Simulation summary

ordered Sr$_{2.5}$Ca$_{1.5}$NiS$_6$ (R32, #155)
functional: LDA
remark: doubtful: it includes the strain energy of another functional's geometry
ΔE$_{mix}$ vs. R$\bar{3}$c Ca$_4$NiS$_6$ and R$\bar{3}$c Sr$_4$NiS$_6$: 21.61 meV per atom